Calculated properties

## Sc3PtGa2 (space group P4/mmm)
DFT-r2SCAN results
interband part of Im ε(ω) at a photon energy of 0.5 eV: 23
interband part of Im ε(ω) at a photon energy of 0.75 eV: 38
interband part of Im ε(ω) at a photon energy of 1 eV: 49
interband part of Im ε(ω) at a photon energy of 1.25 eV: 38
interband part of Im ε(ω) at a photon energy of 1.5 eV: 31
interband part of Im ε(ω) at a photon energy of 2 eV: 20

## tetragonal Y2Ni4Ge3P (space group P4mm, No. 99)
DFT-r2SCAN results
interband part of Im ε(ω) at a photon energy of 0.5 eV: 46
interband part of Im ε(ω) at a photon energy of 0.75 eV: 31
interband part of Im ε(ω) at a photon energy of 1 eV: 22
interband part of Im ε(ω) at a photon energy of 1.25 eV: 13
interband part of Im ε(ω) at a photon energy of 1.5 eV: 10
interband part of Im ε(ω) at a photon energy of 2 eV: 12

## monoclinic YAgGa (space group C2/m, No. 12)
DFT-r2SCAN results
interband part of Im ε(ω) at a photon energy of 3 eV: 8.7
interband part of Im ε(ω) at a photon energy of 5 eV: 8.4

## tetragonal Hf2Zr3Zn (space group P4/mmm, No. 123)
DFT-r2SCAN results
interband part of Im ε(ω) at a photon energy of 0.5 eV: 63
interband part of Im ε(ω) at a photon energy of 0.75 eV: 41
interband part of Im ε(ω) at a photon energy of 1 eV: 34
interband part of Im ε(ω) at a photon energy of 1.25 eV: 31
interband part of Im ε(ω) at a photon energy of 1.5 eV: 25
interband part of Im ε(ω) at a photon energy of 2 eV: 20

## hexagonal Sc6NiSi2 (space group P-62m, No. 189)
DFT-r2SCAN results
interband part of Im ε(ω) at a photon energy of 0.5 eV: 46
interband part of Im ε(ω) at a photon energy of 0.75 eV: 28
interband part of Im ε(ω) at a photon energy of 1 eV: 35
interband part of Im ε(ω) at a photon energy of 1.25 eV: 24
interband part of Im ε(ω) at a photon energy of 1.5 eV: 18
interband part of Im ε(ω) at a photon energy of 2 eV: 11

## orthorhombic La3Zn11 (space group Immm, No. 71)
DFT-r2SCAN results
interband part of Im ε(ω) at a photon energy of 3 eV: 10
interband part of Im ε(ω) at a photon energy of 5 eV: 7.6

## BaSrNiGa (space group R3m)
r2SCAN+rVV10 results
interband part of Im ε(ω) at a photon energy of 3 eV: 4.8
interband part of Im ε(ω) at a photon energy of 5 eV: 2.4

## monoclinic Au8Zn2Sb (space group C2/m, No. 12)
DFT-r2SCAN results
interband part of Im ε(ω) at a photon energy of 0.5 eV: 131
interband part of Im ε(ω) at a photon energy of 0.75 eV: 77
interband part of Im ε(ω) at a photon energy of 1 eV: 51
interband part of Im ε(ω) at a photon energy of 1.25 eV: 41
interband part of Im ε(ω) at a photon energy of 1.5 eV: 29
interband part of Im ε(ω) at a photon energy of 2 eV: 18

## HfTiRh (space group I4mm)
DFT-r2SCAN results
interband part of Im ε(ω) at a photon energy of 3 eV: 14
interband part of Im ε(ω) at a photon energy of 5 eV: 9.8

## BaCa3Pd8 (space group P3m1)
DFT-r2SCAN results
interband part of Im ε(ω) at a photon energy of 0.5 eV: 27
interband part of Im ε(ω) at a photon energy of 0.75 eV: 33
interband part of Im ε(ω) at a photon energy of 1 eV: 37
interband part of Im ε(ω) at a photon energy of 1.25 eV: 32
interband part of Im ε(ω) at a photon energy of 1.5 eV: 25
interband part of Im ε(ω) at a photon energy of 2 eV: 19

## tetragonal HfTa5Mn4 (space group P4/mmm, No. 123)
DFT-r2SCAN results
interband part of Im ε(ω) at a photon energy of 0.5 eV: 53
interband part of Im ε(ω) at a photon energy of 0.75 eV: 29
interband part of Im ε(ω) at a photon energy of 1 eV: 27
interband part of Im ε(ω) at a photon energy of 1.25 eV: 25
interband part of Im ε(ω) at a photon energy of 1.5 eV: 30
interband part of Im ε(ω) at a photon energy of 2 eV: 31

## La3Ir2Cu2Si4 (space group Immm)
DFT-r2SCAN results
interband part of Im ε(ω) at a photon energy of 3 eV: 11
interband part of Im ε(ω) at a photon energy of 5 eV: 8.7